{"formula": "orthorhombic SnMgN2", "xc": "Boltzmann equation in the hybrid HSE06", "coherence fraction κ_C/κ_L at room temperature (HSE06, BTE) [%]": 0.20, "lattice thermal conductivity anisotropy ratio κ_max/κ_min at room temperature (BTE, HSE06)": 1.09, "κ_L along the lowest-κ direction at room temperature (HSE06, BTE) [W m-1 K-1]": 44.81, "average fractional linewidth Γ/ω at room temperature from the HSE06 phonon BTE [%]": 0.36, "average lattice thermal conductivity at room temperature from the Boltzmann transport equation (HSE06) [W m-1 K-1]": 46.67, "κ_l,avg (HSE06, T = 300 K, grain size 20 nm) [W m-1 K-1]": 5.7}
{"formula": "CuY5Te4", "sg": "#87", "xc": "Boltzmann equation in the hybrid HSE06", "coherence fraction κ_C/κ_L at room temperature (HSE06, BTE) [%]": 3.57, "average fractional linewidth Γ/ω at room temperature from the HSE06 phonon BTE [%]": 1.18}
{"formula": "CrScTeO6", "sg": "#163", "xc": "Boltzmann equation in the hybrid HSE06", "coherence fraction κ_C/κ_L at room temperature (HSE06, BTE) [%]": 2.19, "mode-averaged phonon linewidth normalized by frequency at room temperature with the HSE06 hybrid functional [%]": 0.8}
{"formula": "Sc2S3", "sg": "Fddd", "xc": "Boltzmann equation in the hybrid HSE06", "coherence fraction κ_C/κ_L at room temperature (HSE06, BTE) [%]": 7.21, "lattice thermal conductivity anisotropy ratio κ_max/κ_min at room temperature (BTE, HSE06)": 1.07, "κ_L along the lowest-κ direction at room temperature (HSE06, BTE) [W m-1 K-1]": 4.99, "average fractional linewidth Γ/ω at room temperature from the HSE06 phonon BTE [%]": 1.24, "HSE06 lattice thermal conductivity κ_lat at room temperature, averaged over x, y and z [W m-1 K-1]": 5.16}
{"formula": "ScAuSe2", "sg": "#166", "xc": "Boltzmann equation in the hybrid HSE06", "coherence fraction κ_C/κ_L at room temperature (HSE06, BTE) [%]": 1.59, "lattice thermal conductivity anisotropy ratio κ_max/κ_min at room temperature (BTE, HSE06)": 1.69, "κ_L along the lowest-κ direction at room temperature (HSE06, BTE) [W m-1 K-1]": 4.33, "average fractional linewidth Γ/ω at room temperature from the HSE06 phonon BTE [%]": 1.91, "HSE06 lattice thermal conductivity κ_lat at room temperature, averaged over x, y and z [W m-1 K-1]": 5.33}
{"formula": "GaHg2CuS4", "sg": "#82", "xc": "Boltzmann equation in the hybrid HSE06", "coherence fraction κ_C/κ_L at room temperature (HSE06, BTE) [%]": 7.00, "lattice thermal conductivity anisotropy ratio κ_max/κ_min at room temperature (BTE, HSE06)": 1.13, "κ_L along the lowest-κ direction at room temperature (HSE06, BTE) [W m-1 K-1]": 1.32, "average fractional linewidth Γ/ω at room temperature from the HSE06 phonon BTE [%]": 3.60, "HSE06 lattice thermal conductivity κ_lat at room temperature, averaged over x, y and z [W m-1 K-1]": 1.43}
{"formula": "MgRb2GeTe4", "sg": "#121", "xc": "Boltzmann equation in the hybrid HSE06", "coherence fraction κ_C/κ_L at room temperature (HSE06, BTE) [%]": 12.16, "κ_lat anisotropy (most conductive over least conductive direction) at room temperature in HSE06": 2.91, "HSE06 lattice thermal conductivity along the least conductive direction at room temperature [W m-1 K-1]": 0.45, "mode-averaged phonon linewidth normalized by frequency at room temperature with the HSE06 hybrid functional [%]": 3.0, "average lattice thermal conductivity at room temperature from the Boltzmann transport equation (HSE06) [W m-1 K-1]": 0.73}
{"formula": "Na2MgGeO4", "sg": "Pc", "xc": "Boltzmann equation in the hybrid HSE06", "coherence fraction κ_C/κ_L at room temperature (HSE06, BTE) [%]": 6.00, "lattice thermal conductivity anisotropy ratio κ_max/κ_min at room temperature (BTE, HSE06)": 1.35, "κ_L along the lowest-κ direction at room temperature (HSE06, BTE) [W m-1 K-1]": 6.50, "average fractional linewidth Γ/ω at room temperature from the HSE06 phonon BTE [%]": 1.90, "HSE06 lattice thermal conductivity κ_lat at room temperature, averaged over x, y and z [W m-1 K-1]": 7.5}
{"formula": "CaN6", "sg": "#70", "xc": "Boltzmann equation in the hybrid HSE06", "coherence fraction κ_C/κ_L at room temperature (HSE06, BTE) [%]": 28.29, "lattice thermal conductivity anisotropy ratio κ_max/κ_min at room temperature (BTE, HSE06)": 1.76, "HSE06 lattice thermal conductivity along the least conductive direction at room temperature [W m-1 K-1]": 1.42, "average fractional linewidth Γ/ω at room temperature from the HSE06 phonon BTE [%]": 6.24, "average lattice thermal conductivity at room temperature from the Boltzmann transport equation (HSE06) [W m-1 K-1]": 2.11}
{"formula": "spinel Ni2GeO4", "xc": "Boltzmann equation in the hybrid HSE06", "coherence fraction κ_C/κ_L at room temperature (HSE06, BTE) [%]": 1.78, "mode-averaged phonon linewidth normalized by frequency at room temperature with the HSE06 hybrid functional [%]": 1.1}
{"formula": "geikielite (TiMgO3)", "sg": "#148", "xc": "Boltzmann equation in the hybrid HSE06", "coherence fraction κ_C/κ_L at room temperature (HSE06, BTE) [%]": 5.21, "lattice thermal conductivity anisotropy ratio κ_max/κ_min at room temperature (BTE, HSE06)": 1.09, "κ_L along the lowest-κ direction at room temperature (HSE06, BTE) [W m-1 K-1]": 10.48, "average fractional linewidth Γ/ω at room temperature from the HSE06 phonon BTE [%]": 1.92, "average lattice thermal conductivity at room temperature from the Boltzmann transport equation (HSE06) [W m-1 K-1]": 11.14, "κ_l,avg (HSE06, T = 300 K, grain size 20 nm) [W m-1 K-1]": 4.68, "observed": "thermal conductivity 7.53 W/(m K) (commercial dielectric ceramic grade)"}
{"formula": "GeAsN3", "sg": "#4", "xc": "Boltzmann equation in the hybrid HSE06", "coherence fraction κ_C/κ_L at room temperature (HSE06, BTE) [%]": 0.21, "κ_lat anisotropy (most conductive over least conductive direction) at room temperature in HSE06": 1.21, "HSE06 lattice thermal conductivity along the least conductive direction at room temperature [W m-1 K-1]": 41.73, "mode-averaged phonon linewidth normalized by frequency at room temperature with the HSE06 hybrid functional [%]": 0.5, "average lattice thermal conductivity at room temperature from the Boltzmann transport equation (HSE06) [W m-1 K-1]": 46.48}
{"formula": "Li2BaMgP2O8", "sg": "#147", "xc": "Boltzmann equation in the hybrid HSE06", "coherence fraction κ_C/κ_L at room temperature (HSE06, BTE) [%]": 17.67, "lattice thermal conductivity anisotropy ratio κ_max/κ_min at room temperature (BTE, HSE06)": 1.58, "κ_L along the lowest-κ direction at room temperature (HSE06, BTE) [W m-1 K-1]": 1.73, "average fractional linewidth Γ/ω at room temperature from the HSE06 phonon BTE [%]": 4.88, "HSE06 lattice thermal conductivity κ_lat at room temperature, averaged over x, y and z [W m-1 K-1]": 2.4}
{"formula": "RbMoSbO6", "sg": "Ima2", "xc": "Boltzmann equation in the hybrid HSE06", "coherence fraction κ_C/κ_L at room temperature (HSE06, BTE) [%]": 18.87, "lattice thermal conductivity anisotropy ratio κ_max/κ_min at room temperature (BTE, HSE06)": 1.78, "κ_L along the lowest-κ direction at room temperature (HSE06, BTE) [W m-1 K-1]": 1.65, "average fractional linewidth Γ/ω at room temperature from the HSE06 phonon BTE [%]": 2.33, "HSE06 lattice thermal conductivity κ_lat at room temperature, averaged over x, y and z [W m-1 K-1]": 2.34}
{"formula": "FeSrN2", "sg": "#2", "xc": "Boltzmann equation in the hybrid HSE06", "coherence fraction κ_C/κ_L at room temperature (HSE06, BTE) [%]": 11.32, "mode-averaged phonon linewidth normalized by frequency at room temperature with the HSE06 hybrid functional [%]": 3.0}
{"formula": "ordered Cd0.25Zn0.75O", "sg": "#215", "xc": "Boltzmann equation in the hybrid HSE06", "coherence fraction κ_C/κ_L at room temperature (HSE06, BTE) [%]": 1.38, "lattice thermal conductivity anisotropy ratio κ_max/κ_min at room temperature (BTE, HSE06)": 1.00, "κ_L along the lowest-κ direction at room temperature (HSE06, BTE) [W m-1 K-1]": 22.18, "average fractional linewidth Γ/ω at room temperature from the HSE06 phonon BTE [%]": 1.06, "HSE06 lattice thermal conductivity κ_lat at room temperature, averaged over x, y and z [W m-1 K-1]": 22.2}
{"formula": "V2Mg3O8", "sg": "#64", "xc": "Boltzmann equation in the hybrid HSE06", "coherence fraction κ_C/κ_L at room temperature (HSE06, BTE) [%]": 8.44, "lattice thermal conductivity anisotropy ratio κ_max/κ_min at room temperature (BTE, HSE06)": 1.21, "κ_L along the lowest-κ direction at room temperature (HSE06, BTE) [W m-1 K-1]": 7.19, "average fractional linewidth Γ/ω at room temperature from the HSE06 phonon BTE [%]": 1.70, "HSE06 lattice thermal conductivity κ_lat at room temperature, averaged over x, y and z [W m-1 K-1]": 7.74}
{"formula": "Hf2CN4", "sg": "#164", "xc": "Boltzmann equation in the hybrid HSE06", "coherence fraction κ_C/κ_L at room temperature (HSE06, BTE) [%]": 8.65, "lattice thermal conductivity anisotropy ratio κ_max/κ_min at room temperature (BTE, HSE06)": 1.02, "κ_L along the lowest-κ direction at room temperature (HSE06, BTE) [W m-1 K-1]": 3.31, "average fractional linewidth Γ/ω at room temperature from the HSE06 phonon BTE [%]": 4.29, "HSE06 lattice thermal conductivity κ_lat at room temperature, averaged over x, y and z [W m-1 K-1]": 3.36}
{"formula": "ordered Mg0.25Cd0.5Zn0.25Te", "sg": "#82", "xc": "Boltzmann equation in the hybrid HSE06", "coherence fraction κ_C/κ_L at room temperature (HSE06, BTE) [%]": 1.29, "lattice thermal conductivity anisotropy ratio κ_max/κ_min at room temperature (BTE, HSE06)": 1.05, "κ_L along the lowest-κ direction at room temperature (HSE06, BTE) [W m-1 K-1]": 5.26, "average fractional linewidth Γ/ω at room temperature from the HSE06 phonon BTE [%]": 1.23, "HSE06 lattice thermal conductivity κ_lat at room temperature, averaged over x, y and z [W m-1 K-1]": 5.4}
{"formula": "Al4GeO7", "sg": "#31", "xc": "Boltzmann equation in the hybrid HSE06", "coherence fraction κ_C/κ_L at room temperature (HSE06, BTE) [%]": 5.24, "lattice thermal conductivity anisotropy ratio κ_max/κ_min at room temperature (BTE, HSE06)": 1.45, "HSE06 lattice thermal conductivity along the least conductive direction at room temperature [W m-1 K-1]": 6.32, "average fractional linewidth Γ/ω at room temperature from the HSE06 phonon BTE [%]": 1.11, "average lattice thermal conductivity at room temperature from the Boltzmann transport equation (HSE06) [W m-1 K-1]": 7.88}
{"formula": "MoCaN3", "sg": "#12", "xc": "Boltzmann equation in the hybrid HSE06", "coherence fraction κ_C/κ_L at room temperature (HSE06, BTE) [%]": 4.00, "lattice thermal conductivity anisotropy ratio κ_max/κ_min at room temperature (BTE, HSE06)": 2.06, "κ_L along the lowest-κ direction at room temperature (HSE06, BTE) [W m-1 K-1]": 4.67, "mode-averaged phonon linewidth normalized by frequency at room temperature with the HSE06 hybrid functional [%]": 2.0, "HSE06 lattice thermal conductivity κ_lat at room temperature, averaged over x, y and z [W m-1 K-1]": 7.05}
{"formula": "RbErZnSe3", "sg": "Cmcm", "xc": "Boltzmann equation in the hybrid HSE06", "coherence fraction κ_C/κ_L at room temperature (HSE06, BTE) [%]": 8.56, "lattice thermal conductivity anisotropy ratio κ_max/κ_min at room temperature (BTE, HSE06)": 5.27, "κ_L along the lowest-κ direction at room temperature (HSE06, BTE) [W m-1 K-1]": 0.37, "average fractional linewidth Γ/ω at room temperature from the HSE06 phonon BTE [%]": 3.18, "HSE06 lattice thermal conductivity κ_lat at room temperature, averaged over x, y and z [W m-1 K-1]": 1.11}
{"formula": "BaHfB2O6", "sg": "#148", "xc": "Boltzmann equation in the hybrid HSE06", "coherence fraction κ_C/κ_L at room temperature (HSE06, BTE) [%]": 10.29, "lattice thermal conductivity anisotropy ratio κ_max/κ_min at room temperature (BTE, HSE06)": 2.12, "κ_L along the lowest-κ direction at room temperature (HSE06, BTE) [W m-1 K-1]": 1.58, "mode-averaged phonon linewidth normalized by frequency at room temperature with the HSE06 hybrid functional [%]": 3.7, "average lattice thermal conductivity at room temperature from the Boltzmann transport equation (HSE06) [W m-1 K-1]": 2.75}
{"formula": "Ti2PbO6", "sg": "#12", "xc": "Boltzmann equation in the hybrid HSE06", "coherence fraction κ_C/κ_L at room temperature (HSE06, BTE) [%]": 9.97, "lattice thermal conductivity anisotropy ratio κ_max/κ_min at room temperature (BTE, HSE06)": 1.50, "κ_L along the lowest-κ direction at room temperature (HSE06, BTE) [W m-1 K-1]": 4.53, "average fractional linewidth Γ/ω at room temperature from the HSE06 phonon BTE [%]": 3.26, "average lattice thermal conductivity at room temperature from the Boltzmann transport equation (HSE06) [W m-1 K-1]": 5.41, "κ_l,avg (HSE06, T = 300 K, grain size 20 nm) [W m-1 K-1]": 3.01}